First-principles data

| formula | space group | system | method | calculated band gap [eV] | experiment |
|---|---|---|---|---|---|
| Mo3ReS4Te4 | Pm | at 2 GPa | rev-vdW-DF2 | 0.00 | - |
| Ge2As2Te5 | P-3m1 | - | MS2 | 0.32 | - |
| La2ScInO6 | P21/c | +2.4% biaxial strain in the (001) plane, other dimensions held | HSEsol | 5.48 | - |
| PtPdFe2 | Pmmm | - | WC | 0.00 | - |
| YInAlN3 | P21 | +2.4% shear strain between [100] and [010] | PBE0 | 3.90 | - |
| α-quartz SiO2 | P3221 | +1% biaxial strain in the (0001) plane, other dimensions held | DFT (PBE) | 5.81 | unstrained SiO2 (quartz, P3121): band gap 9.0 eV (approximate) |
| beta-silicon nitride | - | started as P63 | HSE06@PBE | 5.78 | Si3N4 (amorphous): band gap 5.0 eV (298 K) |
| ordered Ge0.25Si0.75 | P-4m2 | +3% biaxial strain in the (100) plane, other dimensions held | B3LYP | 1.57 | - |
| GaB3N2Sb2 | Pmm2 | on the lattice of GaB3N2As2 | rVV10 | 0.00 | - |
| BiSbTe3 | - | freestanding sheet | rev-vdW-DF2 | 0.77 | - |
| MgSnO3 | C2/m | - | PBE0 | 4.33 | MgSnO3 (phase not stated): optical gap 3.38 eV (film, direct allowed, spray-deposited from 1:1 Mg:Sn solution, annealed at 500 C, Tauc plot) |
| BiSb3Se3Te3 | R3m | - | HSEsol | 0.22 | - |